Computed values

At the DFT (r2SCAN) level, orthorhombic La₃Pd₄Cu₄ (space group Immm) shows an ε_2^inter(0.5 eV) of 60, an ε_2^inter(0.75 eV) of 48, an ε_2^inter(1 eV) of 35, an ε_2^inter(1.25 eV) of 23, an ε_2^inter(1.5 eV) of 21 and an ε_2^inter(2 eV) of 17.
At the DFT (r2SCAN) level, monoclinic Pd₈Ga₂As (space group C2/m) shows an ε_2^inter(0.5 eV) of 90, an ε_2^inter(0.75 eV) of 50, an ε_2^inter(1 eV) of 31, an ε_2^inter(1.25 eV) of 26, an ε_2^inter(1.5 eV) of 23 and an ε_2^inter(2 eV) of 18.
At the DFT (r2SCAN) level, orthorhombic Y₃RhPd₂In₂Sn (space group Amm2) shows an ε_2^inter(3 eV) of 13 and an ε_2^inter(5 eV) of 7.2.
At the DFT (r2SCAN) level, hexagonal ordered Ti₂In₀.₅Ga₀.₅C (space group P6̄m2) shows an ε_2^inter(0.5 eV) of 26, an ε_2^inter(0.75 eV) of 31, an ε_2^inter(1 eV) of 23, an ε_2^inter(1.25 eV) of 19, an ε_2^inter(1.5 eV) of 19 and an ε_2^inter(2 eV) of 22.
According to DFT (r2SCAN), tetragonal Cu₃NbO₄ (space group I4̄2m) has an ε_2^inter(0.5 eV) of 0.90, an ε_2^inter(0.75 eV) of 0.85, an ε_2^inter(1 eV) of 0.82, an ε_2^inter(1.25 eV) of 0.84, an ε_2^inter(1.5 eV) of 0.92 and an ε_2^inter(2 eV) of 1.8.
At the DFT (r2SCAN) level, NbWB3 (space group Cmcm) shows an ε_2^inter(0.5 eV) of 76, an ε_2^inter(0.75 eV) of 73, an ε_2^inter(1 eV) of 63, an ε_2^inter(1.25 eV) of 57, an ε_2^inter(1.5 eV) of 39 and an ε_2^inter(2 eV) of 23.
At the DFT (r2SCAN) level, tetragonal YMg₄Rh₂ (space group P4₂/mnm) shows an ε_2^inter(3 eV) of 10 and an ε_2^inter(5 eV) of 3.3.
According to DFT (r2SCAN), tetragonal BaAu₄ (space group I4/mmm) has an ε_2^inter(3 eV) of 11 and an ε_2^inter(5 eV) of 5.4.
At the DFT (r2SCAN) level, Zr5SnSb3 (space group P63/mcm) shows an ε_2^inter(0.5 eV) of 53, an ε_2^inter(0.75 eV) of 54, an ε_2^inter(1 eV) of 42, an ε_2^inter(1.25 eV) of 32, an ε_2^inter(1.5 eV) of 26 and an ε_2^inter(2 eV) of 18.
According to DFT (r2SCAN), orthorhombic CaPd₂P (space group Pnma) has an ε_2^inter(0.5 eV) of 30, an ε_2^inter(0.75 eV) of 24, an ε_2^inter(1 eV) of 18, an ε_2^inter(1.25 eV) of 13, an ε_2^inter(1.5 eV) of 12 and an ε_2^inter(2 eV) of 15.
According to DFT (r2SCAN), La6Pt5Au (space group C2/m) has an ε_2^inter(0.5 eV) of 8.0, an ε_2^inter(0.75 eV) of 4.6, an ε_2^inter(1 eV) of 11, an ε_2^inter(1.25 eV) of 25, an ε_2^inter(1.5 eV) of 36 and an ε_2^inter(2 eV) of 16.
According to DFT (r2SCAN), orthorhombic Sc₃Rh₄As₄ (space group Immm) has an ε_2^inter(0.5 eV) of 36, an ε_2^inter(0.75 eV) of 25, an ε_2^inter(1 eV) of 22, an ε_2^inter(1.25 eV) of 20, an ε_2^inter(1.5 eV) of 17 and an ε_2^inter(2 eV) of 22.
According to r2SCAN+rVV10, hexagonal Sm₃TiSb₅ (space group P6₃/mcm) has an ε_2^inter(0.5 eV) of 25, an ε_2^inter(0.75 eV) of 31, an ε_2^inter(1 eV) of 23, an ε_2^inter(1.25 eV) of 19, an ε_2^inter(1.5 eV) of 24 and an ε_2^inter(2 eV) of 23.
According to DFT (r2SCAN), orthorhombic Li₄La₃Ge₄ (space group Immm) has an ε_2^inter(3 eV) of 15 and an ε_2^inter(5 eV) of 9.3.
According to r2SCAN+rVV10, tetragonal Sr₄Sb₂N (space group I4/mmm) has an ε_2^inter(3 eV) of 4.6 and an ε_2^inter(5 eV) of 7.8.
According to DFT (r2SCAN), cubic Tl (space group Fm3̄m) has an ε_2^inter(0.5 eV) of 19, an ε_2^inter(0.75 eV) of 19, an ε_2^inter(1 eV) of 18, an ε_2^inter(1.25 eV) of 16, an ε_2^inter(1.5 eV) of 14 and an ε_2^inter(2 eV) of 12.
At the DFT (r2SCAN) level, TaMnB4 (space group P6/mmm) shows an ε_2^inter(0.5 eV) of 41, an ε_2^inter(0.75 eV) of 28, an ε_2^inter(1 eV) of 22, an ε_2^inter(1.25 eV) of 20, an ε_2^inter(1.5 eV) of 20 and an ε_2^inter(2 eV) of 16.
At the DFT (r2SCAN) level, CaLa2Au (space group Cmcm) shows an ε_2^inter(3 eV) of 6.5 and an ε_2^inter(5 eV) of 4.8.
At the DFT (r2SCAN) level, orthorhombic SrPtAl₄ (space group Cmcm) shows an ε_2^inter(3 eV) of 13 and an ε_2^inter(5 eV) of 5.5.
According to DFT (r2SCAN), orthorhombic BaNi₂Al₅ (space group Immm) has an ε_2^inter(3 eV) of 15 and an ε_2^inter(5 eV) of 6.5.
At the DFT (r2SCAN) level, monoclinic Mg₄In₇Bi (space group C2/m) shows an ε_2^inter(3 eV) of 7.0 and an ε_2^inter(5 eV) of 1.5.
According to DFT (r2SCAN), Zr2Ni9Al (space group P4/mmm) has an ε_2^inter(3 eV) of 20 and an ε_2^inter(5 eV) of 7.1.
At the DFT (r2SCAN) level, Ca4Zn (space group P-421c) shows an ε_2^inter(3 eV) of 2.2 and an ε_2^inter(5 eV) of 2.2.
At the DFT (r2SCAN) level, Y6RuCu5 (space group Cmmm) shows an ε_2^inter(3 eV) of 7.2 and an ε_2^inter(5 eV) of 10.